## La-Bi compound LaBi3 (Pm-3m)
PBE+D3 results
incompressibility: 55 GPa